{"formula": "TiFe3Al2(1 0 1) surface", "sg": "P4/mmm", "case": "10.9 Å thick film", "xc": "DFT-PBEsol", "remark": "doubtful", "mean density of states in a window of roughly ±0.2 eV centred on E_F [states/eV per atom]": 0.805, "spin polarization around the Fermi energy [%]": 5.52, "highest spin moment of any atom [μ_B]": 2.405}
{"formula": "BaZnSn2(0 0 1) surface", "sg": "Cmcm", "case": "7.1 Å thick film", "xc": "r²SCAN+SOC", "remark": "doubtful", "mean density of states in a window of roughly ±0.2 eV centred on E_F [states/eV per atom]": 0.512}
{"formula": "Nb6MoRu", "sg": "I4/mmm", "case": "(100) surface, 6.8 Å film", "xc": "DFT-HSE06", "remark": "doubtful", "mean density of states in a window of roughly ±0.2 eV centred on E_F [states/eV per atom]": 0.773}
{"formula": "YbMn2Ge2", "sg": "I4/mmm", "case": "(100) surface, 5.8 Å film", "xc": "PBEsol+SOC", "remark": "4f moments left out", "mean density of states in a window of roughly ±0.2 eV centred on E_F [states/eV per atom]": 0.603, "highest spin moment of any atom [μ_B]": 2.884, "maximum absolute m_orb over all atomic sites [μ_B]": 0.017}
{"formula": "LaPtBi", "sg": "P6_3mc", "xc": "DFT-r2SCAN", "mean density of states in a window of roughly ±0.2 eV centred on E_F [states/eV per atom]": 0.280}
{"formula": "Pt8Te", "sg": "I4/mmm", "case": "(001) surface, 7.9 Å film", "xc": "DFT-HSE06", "mean density of states in a window of roughly ±0.2 eV centred on E_F [states/eV per atom]": 0.725}
{"formula": "orthorhombic NiSe2(1 0 0) surface", "case": "7.3 Å thick film", "xc": "DFT (LDA)", "mean density of states in a window of roughly ±0.2 eV centred on E_F [states/eV per atom]": 0.774}
{"formula": "CrPt5", "sg": "P4/mmm", "xc": "DFT-r2SCAN", "mean density of states in a window of roughly ±0.2 eV centred on E_F [states/eV per atom]": 1.162, "spin polarization around the Fermi energy [%]": 36.02, "highest spin moment of any atom [μ_B]": 2.941}
{"formula": "Sc4PdIn3(1 1 0) surface", "sg": "P4/mmm", "case": "7.0 Å thick film", "xc": "DFT-HSE06", "mean density of states in a window of roughly ±0.2 eV centred on E_F [states/eV per atom]": 0.619}
{"formula": "Pd2AuBi", "sg": "Fm-3m", "case": "(110) surface, 4.6 Å film", "xc": "SCAN+rVV10", "remark": "doubtful", "mean density of states in a window of roughly ±0.2 eV centred on E_F [states/eV per atom]": 0.679}
{"formula": "ScCo2BSi(1 0 0) surface", "sg": "I4mm", "case": "5.4 Å thick film", "xc": "vdW-DF2", "mean density of states in a window of roughly ±0.2 eV centred on E_F [states/eV per atom]": 0.726}
{"formula": "HfZrCSb(11-20) surface", "sg": "P-3m1", "case": "8.5 Å thick film", "xc": "HSE12s", "mean density of states in a window of roughly ±0.2 eV centred on E_F [states/eV per atom]": 0.321}
{"formula": "FePt5(1 0 1) surface", "sg": "P4/mmm", "case": "8.0 Å thick film", "xc": "DFT-HSE06", "mean density of states in a window of roughly ±0.2 eV centred on E_F [states/eV per atom]": 0.531, "spin polarization around the Fermi energy [%]": -36.14, "highest spin moment of any atom [μ_B]": 3.695}
{"formula": "IrCo3Te8", "sg": "C2/m", "case": "free-standing 2D crystal, layer count 2", "xc": "DFT (LDA)", "mean density of states in a window of roughly ±0.2 eV centred on E_F [states/eV per atom]": 0.554}
{"formula": "CoCu4", "case": "(0001)-cut slab, thickness ≈ 10 Å, indexed as {111} in the underlying cubic cell, Ru substituted for the outermost Cu", "xc": "LDA (VWN)", "mean density of states in a window of roughly ±0.2 eV centred on E_F [states/eV per atom]": 1.269, "spin polarization around the Fermi energy [%]": -12.31, "highest spin moment of any atom [μ_B]": 1.609}
{"formula": "YbMgGe(1 0 0) surface", "sg": "Pnma", "case": "7.2 Å thick film", "xc": "DFT-PBEsol", "mean density of states in a window of roughly ±0.2 eV centred on E_F [states/eV per atom]": 1.880}
{"formula": "LiNi2Si(1 1 0) surface", "sg": "Fm-3m", "case": "9.7 Å thick film", "xc": "optB86b-vdW", "mean density of states in a window of roughly ±0.2 eV centred on E_F [states/eV per atom]": 0.548}
{"formula": "MgTi2C", "sg": "P6_3/mmc", "xc": "AM05", "mean density of states in a window of roughly ±0.2 eV centred on E_F [states/eV per atom]": 0.767}
{"formula": "Ti2NbZn", "sg": "I4/mmm", "xc": "DFT-r2SCAN", "mean density of states in a window of roughly ±0.2 eV centred on E_F [states/eV per atom]": 0.999, "mean magnitude of the group velocity on the Fermi surface [10⁵ m/s]": 2.916}
{"formula": "BaNi2SnSb", "sg": "P4/nmm", "xc": "DFT-HSE06", "remark": "doubtful", "mean density of states in a window of roughly ±0.2 eV centred on E_F [states/eV per atom]": 0.412}
{"formula": "Mg2YAu2(1 0 0) surface", "sg": "I4/mmm", "case": "4.0 Å thick film", "xc": "TM", "mean density of states in a window of roughly ±0.2 eV centred on E_F [states/eV per atom]": 0.860}
{"formula": "BiTeS2O", "sg": "P4/nmm", "xc": "DFT (LDA)", "mean density of states in a window of roughly ±0.2 eV centred on E_F [states/eV per atom]": 0.183}
{"formula": "In2Te(1 0 0) surface", "sg": "Cmcm", "case": "4.3 Å thick film", "xc": "SCAN+rVV10", "remark": "doubtful", "mean density of states in a window of roughly ±0.2 eV centred on E_F [states/eV per atom]": 0.308}
{"formula": "PtNi2Cu3(0 1 0) surface", "sg": "Cm", "case": "7.8 Å thick film", "xc": "BEEF-vdW", "mean density of states in a window of roughly ±0.2 eV centred on E_F [states/eV per atom]": 0.932, "spin polarization around the Fermi energy [%]": -50.49, "highest spin moment of any atom [μ_B]": 0.652}
{"formula": "La4YAu5(1 1 0) surface", "sg": "P4/mmm", "case": "5.2 Å thick film", "xc": "DFT-r2SCAN", "mean density of states in a window of roughly ±0.2 eV centred on E_F [states/eV per atom]": 1.022}
{"formula": "ZrNbRuC", "sg": "P-6m2", "xc": "r²SCAN+SOC", "mean density of states in a window of roughly ±0.2 eV centred on E_F [states/eV per atom]": 0.583}
{"formula": "Ir2Co5", "sg": "R-3m", "xc": "DFT-r2SCAN", "mean density of states in a window of roughly ±0.2 eV centred on E_F [states/eV per atom]": 0.950, "spin polarization around the Fermi energy [%]": -61.18, "highest spin moment of any atom [μ_B]": 1.977}
{"formula": "Sr2AgGa(0 1 0) surface", "sg": "Amm2", "case": "9.1 Å thick film", "xc": "MS0", "remark": "doubtful", "mean density of states in a window of roughly ±0.2 eV centred on E_F [states/eV per atom]": 0.772}
{"formula": "La2Ni4P3", "sg": "I-4m2", "xc": "DFT (LDA)", "mean density of states in a window of roughly ±0.2 eV centred on E_F [states/eV per atom]": 0.303}
{"formula": "Fe6Co2N", "sg": "I4/mmm", "case": "(101) surface, 8.2 Å film", "xc": "DFT-r2SCAN", "mean density of states in a window of roughly ±0.2 eV centred on E_F [states/eV per atom]": 0.482, "spin polarization around the Fermi energy [%]": -43.10, "highest spin moment of any atom [μ_B]": 2.939}
{"formula": "Ba2Bi", "sg": "I4/mmm", "xc": "DFT-PBEsol", "mean density of states in a window of roughly ±0.2 eV centred on E_F [states/eV per atom]": 0.677}
{"formula": "Au6AgIn2", "case": "(100) film, about 9 Å thick, with Cu for the outermost In", "xc": "DFT-HSE06", "mean density of states in a window of roughly ±0.2 eV centred on E_F [states/eV per atom]": 0.242}